Formula  Case  Theory  Remark  Result
interstitial O near the a-Al2O3/a-SiO2 interface  2.0 Å into the amorphous Al2O3 from interface 1, bonded to 3 Al at charge +2, bonded to 4 Al at charge -2  HISS  one site in one model; includes a wider rearrangement of the stack; the defect moves or rebonds away from this site; not converged with the cell's size; the same calculation in HSE06 missed its lab check  U_eff = E(q+1) + E(q−1) − 2E(q) at q = +1 1.71 eV; U_eff = E(q+1) + E(q−1) − 2E(q) at q = 0 0.70 eV
interstitial O in non-crystalline Ga-Zn oxide of metal ratio Ga:Zn = 1:1  at a site where it rests at charge 0 as a peroxide ion, with O bonded to Ga at 1.92 Å, Ga at 1.93 Å, and O bonded to Zn at 2.04 Å, Zn at 2.13 Å  HSE06  a learned potential made the glass; not checked against measurements, and a related check on crystals missed; a single hole may be bound too weakly; one site in one model; may include the glass's own relaxation; includes a lasting rearrangement of the glass; a lower form of another sort isn't counted  effective correlation energy U_eff -1.12 eV
interstitial hydrogen near the interface of nitridated SiO2 on 4H-polytype SiC(11-20)  1.4 Å into the amorphous SiO2 from interface 1, bonded to 1 N at charge +1, bonded to 1 Si at charge -1  r2SCAN  one site in one model; the H stays a proton, with its electrons on the stack's own atoms; its depth differs with its charge; the same calculation in HSE06 missed its lab check  U_eff = E(q+1) + E(q−1) − 2E(q) at q = 0 -1.61 eV
interstitial O near the a-Hf0.5Zr0.5O2/a-SiO2 interface  5.8 Å into the amorphous Hf0.5Zr0.5O2 from interface 2, bonded to 2 O at charge +2, bonded to 1 Hf + 2 Zr at charge -2  HISS  one site in one model; its depth differs with its charge; the same calculation in HSE06 missed its lab check  U_eff = E(q+1) + E(q−1) − 2E(q) at q = +1 -0.60 eV; U_eff = E(q+1) + E(q−1) − 2E(q) at q = 0 1.76 eV
Ge vacancy near the interface of a pseudomorphic Ge layer grown on Si(001)  0.7 Å into the Ge from interface 1, at a site bonded to 2 Ge + 2 Si  r2SCAN  one site in one model; the same calculation in HSE06 missed its lab check  U_eff = E(q+1) + E(q−1) − 2E(q) at q = -1 0.21 eV
substitutional N on the O site in amorphous Ga-Zn-O (Ga:Zn = 2:1)  mean over 7 sites with 2 Ga + 1 Zn around the replaced O  HSE06  a learned potential made the glass; not checked against measurements, and a related check on crystals missed; a single hole may be bound too weakly  effective correlation energy U_eff 0.38 eV
Ge on Hf's site near the interface of monoclinic HfO2(001) on amorphous SiO2  0.5 Å into the monoclinic HfO2 from interface 2, at a site bonded to 7 O  r2SCAN  one site in one model; the same calculation in HSE06 missed its lab check  U_eff = E(q+1) + E(q−1) − 2E(q) at q = -1 -0.64 eV
interstitial C near the a-HfO2/a-InGaZn4O7 interface  4.5 Å into the amorphous InGaZn4O7 from interface 2, bonded to 3 O at charge +4, bonded to 1 Ga + 2 O at charge +2  HSE06  one site in one model; includes a wider rearrangement of the stack; the defect moves or rebonds away from this site; not converged with the cell's size; this method missed its lab check  U_eff = E(q+1) + E(q−1) − 2E(q) at q = +3 -0.70 eV
interstitial H near the a-La2O3/a-SiO2 interface  2.8 Å into the amorphous La2O3 from interface 1, bonded to 1 La + 1 O at charge +1, bonded to 4 La at charge -1  TASK  one site in one model; the H stays a proton, with its electrons on the stack's own atoms; not converged with the cell's size; its depth differs with its charge; the same calculation in HSE06 missed its lab check  U_eff = E(q+1) + E(q−1) − 2E(q) at q = 0 -2.51 eV
Al vacancy close to the SiO2/Al0.25Ga0.75N interface for the two polar orientations of Al0.25Ga0.75N  3.1 Å into the Al0.25Ga0.75N from interface 1, the metal face, (0001), of Al0.25Ga0.75N against SiO2, at a site bonded to 4 N  TASK  one site in one model; includes a wider rearrangement of the stack; not converged with the cell's size; the same calculation in HSE06 missed its lab check  U_eff = E(q+1) + E(q−1) − 2E(q) at q = -2 0.36 eV
V_N near the Al2O3/Al0.25Ga0.75N(0001) interface  6.1 Å into the Al0.25Ga0.75N from interface 2, the N face, (000-1), of Al0.25Ga0.75N against Al2O3, at a site bonded to 4 Ga  HISS  one site in one model; not converged with the cell's size; the same calculation in HSE06 missed its lab check  U_eff = E(q+1) + E(q−1) − 2E(q) at q = +2 0.01 eV
interstitial H close to the interface of Al2O3 on the As-terminated (001) surface of GaAs  8.8 Å into the GaAs from interface 1, the upper As-terminated (001) face of GaAs against Al2O3, bonded to 1 As + 1 Ga at charge +1, bonded to 1 Ga at charge -1  HISS  one site in one model; the same calculation in HSE06 missed its lab check  U_eff = E(q+1) + E(q−1) − 2E(q) at q = 0 -0.86 eV
V_Si defect in the near-interface region of SiO2-on-Si0.75Ge0.25(110) with Si0.75Ge0.25 pseudomorphically strained to Si  6.5 Å into the Si0.75Ge0.25 from interface 2, at a site bonded to 2 Ge + 2 Si  HSE06  one site in one model; a nearby site is lower; a lower state of another sort isn't counted; the defect moves or rebonds away from this site; this method missed its lab check  U_eff = E(q+1) + E(q−1) − 2E(q) at q = -2 0.22 eV
H interstitial near the amorphous HfO2/monolayer WSe2 interface  0.4 Å into the monolayer WSe2 from interface 2, bonded to 1 O at charge +1, bonded to 2 Hf at charge -1  HSE06+D3(BJ)  one site in one model; its depth differs with its charge; this method missed its lab check  U_eff = E(q+1) + E(q−1) − 2E(q) at q = 0 -3.45 eV
a Si vacancy near the interface of HfSiO4 on Si(001)  4.6 Å into the Si from interface 1, the upper (001) face of Si against HfSiO4, at a site bonded to 4 Si  r2SCAN  one site in one model; a nearby site is lower; a lower state of another sort isn't counted; not converged with the cell's size; the same calculation in HSE06 missed its lab check  U_eff = E(q+1) + E(q−1) − 2E(q) at q = +1 0.23 eV; U_eff = E(q+1) + E(q−1) − 2E(q) at q = 0 0.56 eV; U_eff = E(q+1) + E(q−1) − 2E(q) at q = -1 0.31 eV
an O vacancy near the interface of amorphous La2O3 on amorphous HfO2  4.1 Å into the amorphous HfO2 from interface 2, at a site bonded to 3 Hf  TASK  one site in one model; the same calculation in HSE06 missed its lab check  U_eff = E(q+1) + E(q−1) − 2E(q) at q = 0 0.99 eV; U_eff = E(q+1) + E(q−1) − 2E(q) at q = -1 -0.14 eV
interstitial O near the a-Al2O3/a-InGaZnO4 interface  4.4 Å into the amorphous InGaZnO4 from interface 1, bonded to 2 O at charge +2, bonded to 2 Ga + 1 Zn at charge -2  TASK  one site in one model; includes a wider rearrangement of the stack; the defect moves or rebonds away from this site; not converged with the cell's size; the same calculation in HSE06 missed its lab check  U_eff = E(q+1) + E(q−1) − 2E(q) at q = -1 -0.02 eV
near-interface Si vacancy in Si2N2O/Si(001)  2.1 Å into the Si from interface 2, at a site bonded to 4 Si  HISS  one site in one model; the same calculation in HSE06 missed its lab check  U_eff = E(q+1) + E(q−1) − 2E(q) at q = +1 0.62 eV; U_eff = E(q+1) + E(q−1) − 2E(q) at q = 0 0.86 eV
O_i near the Al2O3/GaN(0001) interface  0.0 Å into the GaN from interface 2, the N face, (000-1), of GaN against Al2O3, bonded to 3 Ga at charge +2, bonded to 3 Al at charge -2  HSE06  one site in one model; includes a wider rearrangement of the stack; the defect moves or rebonds away from this site; its depth differs with its charge; this method missed its lab check  U_eff = E(q+1) + E(q−1) − 2E(q) at q = +1 -0.79 eV
DB_In (back bonds to 2 As + 1 O) near the HfO2/InAs interface on the In-terminated (001) face of InAs  0.2 Å into the InAs from interface 1, the upper cation-terminated (001) face of InAs against HfO2  HISS  one site in one model; the same calculation in HSE06 failed its lab check on Si and SiC  U_eff = E(q+1) + E(q−1) − 2E(q) at q = 0 0.03 eV
interstitial O in non-crystalline In-Zn oxide of metal ratio In:Zn = 1:3  at a site where it rests at charge 0 as a peroxide ion, with O bonded to Zn at 1.94 Å, Zn at 2.08 Å, Zn at 2.15 Å, and O bonded to Zn at 1.99 Å, Zn at 2.14 Å, Zn at 2.29 Å  HSE06 (relaxed in HSE06)  a learned potential made the glass; not checked against measurements, and a related check on crystals missed; one site in one model; includes a lasting rearrangement of the glass; a lower form of another sort isn't counted  effective correlation energy U_eff -1.42 eV
vacant oxygen site near the boundary between (001)-oriented SnO and its amorphous Al2O3 overlayer  3.8 Å into the amorphous Al2O3 from interface 2, at a site bonded to 3 Al  HISS  one site in one model; a nearby site is lower; a lower state of another sort isn't counted; not converged with the cell's size; a lower structure may be missing; the same calculation in HSE06 missed its lab check  U_eff = E(q+1) + E(q−1) − 2E(q) at q = +1 0.77 eV
N on O's site near the interface of amorphous SiO2 on amorphous InGaZnO4  6.5 Å into the amorphous InGaZnO4 from interface 1, at a site bonded to 1 Ga + 1 In + 1 Zn  HISS  one site in one model; includes a wider rearrangement of the stack; its depth differs with its charge; the same calculation in HSE06 missed its lab check  U_eff = E(q+1) + E(q−1) − 2E(q) at q = +1 -0.72 eV; U_eff = E(q+1) + E(q−1) − 2E(q) at q = 0 0.08 eV
near-interface Si vacancy in Si3N4/Si(111)  7.0 Å into the Si from interface 1, at a site bonded to 4 Si  r2SCAN  one site in one model; the same calculation in HSE06 missed its lab check  U_eff = E(q+1) + E(q−1) − 2E(q) at q = +1 0.14 eV; U_eff = E(q+1) + E(q−1) − 2E(q) at q = 0 0.76 eV
Ga vacancy near the interface between HfO2 and GaN(0001)  0.9 Å into the GaN from interface 1, the Ga face, (0001), of GaN against HfO2, at a site bonded to 3 N + 1 O  HSE06  one site in one model; includes a wider rearrangement of the stack; this method missed its lab check  U_eff = E(q+1) + E(q−1) − 2E(q) at q = -1 0.17 eV
interstitial O near the interface of Al2O3 on 4H-SiC(0001)  5.0 Å into the 4H-SiC from interface 2, the C face, (000-1), of 4H-SiC against Al2O3, bonded to 1 C + 2 Si at charge +2, bonded to 3 Si at charge -2  HISS  one site in one model; involves a charge that breaks a bond of the interface's own; the same calculation in HSE06 missed its lab check  U_eff = E(q+1) + E(q−1) − 2E(q) at q = 0 2.21 eV; U_eff = E(q+1) + E(q−1) − 2E(q) at q = -1 0.85 eV
vacant O site near the interface between SiO2 and relaxed Si0.25Ge0.75(001)  4.0 Å into the amorphous SiO2 from interface 1, at a site bonded to 2 Si  TASK  one site in one model; not converged with the cell's size; the same calculation in HSE06 missed its lab check  U_eff = E(q+1) + E(q−1) − 2E(q) at q = +1 -2.10 eV
interstitial H near the interface of HfO2 on Si(001)  0.8 Å into the amorphous HfO2 from interface 2, the lower (001) face of Si against HfO2, bonded to 1 O at charge +1, bonded to 2 Hf at charge -1  HISS  one site in one model; its rebonding leaves an atom further out short of a bond; its depth differs with its charge; the same calculation in HSE06 missed its lab check  U_eff = E(q+1) + E(q−1) − 2E(q) at q = 0 -2.53 eV
interstitial O in non-crystalline Ga-Zn oxide of metal ratio Ga:Zn = 5:1  at a site where it rests at charge 0 as a peroxide ion, with O bonded to Ga at 1.94 Å, Ga at 2.03 Å, and O bonded to Ga at 1.91 Å, Ga at 2.08 Å  r2SCAN  a learned potential made the glass; not checked against measurements, and a related check on crystals missed; a single hole may be bound too weakly; one site in one model; a lower form of another sort isn't counted  effective correlation energy U_eff -0.66 eV
a Ga vacancy near the interface of Al2O3 on As-terminated In0.5Ga0.5As(001)  8.3 Å into the In0.5Ga0.5As from interface 1, the upper As-terminated (001) face of In0.5Ga0.5As against Al2O3, at a site bonded to 4 As  TASK  one site in one model; not converged with the cell's size; a broken-symmetry spin state; the same calculation in HSE06 missed its lab check  U_eff = E(q+1) + E(q−1) − 2E(q) at q = -2 0.36 eV
N on O's site near the interface of amorphous HfO2 on amorphous InGa3Zn2O8  0.6 Å into the amorphous InGa3Zn2O8 from interface 1, at a site bonded to 1 Ga + 1 Hf + 1 Zn  HSE06  one site in one model; includes a wider rearrangement of the stack; not converged with the cell's size; an unsure charge correction; this method missed its lab check  U_eff = E(q+1) + E(q−1) − 2E(q) at q = +4 -0.64 eV